| Crystal | Space group | System | Functional | Remark | Result |
|---|---|---|---|---|---|
| Ti$_4$CN$_2$ | No. 119 | - | r²SCAN | - | density of electronic states g(E) within roughly 0.2 eV on either side of the Fermi level 0.659 states/eV per atom |
| MgInBr$_2$Cl | No. 123 | uniaxial strain ∥ [110]: +3% | LAK | - | average volume per atom 28.9 Å3/atom |
| Al$_2$SnSe | No. 122 | (110)-plane biaxial strain: +3%, cell clamped out of plane | GW (G0W0 from HSE06) | - | computed electronic band gap 1.45 eV |
| Ta3Mo4 | R-3m | - | PBEsol | without LO-TO splitting | ω$_{max}$(Γ) 242 cm⁻¹ |
| ScHfCu$_2$ | No. 139 | - | HISS+SOC | - | density of electronic states g(E) within roughly 0.2 eV on either side of the Fermi level 0.551 states/eV per atom; ⟨v$_F$⟩ 5.129 10⁵ m/s |
| L12 MnPt3 | Pm-3m | - | LDA | without LO-TO splitting | ω$_{max}$(Γ) 211 cm⁻¹ |
| TiVSi$_2$ | No. 10 | - | TM | - | average volume per atom 13.4 Å3/atom |
| NaHS | No. 87 | biaxially strained by +2.4% in the (001) plane | PBEsol | - | ε(0) 11.0 |
| PdAu$_7$ | No. 225 | - | r²SCAN | - | calculated density 17.95 g/cm3; mean nearest-neighbour (NN) spacing 2.896 angstrom; lattice parameter along the a axis 8.190 angstrom; average nearest-neighbor distance at the 12-coordinate Au site 2.896 angstrom |
| ScIrCo$_4$ | No. 216 | - | PBEsol | - | lowest optical-branch frequency at the BZ center (negative for an imaginary mode) 112.9 cm⁻¹ |
| Hf$_2$TiSeS$_5$ | No. 8 | - | rev-vdW-DF2 | - | reciprocal of the direction-averaged inverse hole effective mass 0.304 m0 |
| La5YO9 | P3m1 | - | r²SCAN | - | lattice parameter along the a axis 3.893 angstrom; cell length c 18.23 angstrom; calculated density 6.434 g/cm3; mean nearest-neighbour (NN) spacing 2.395 angstrom |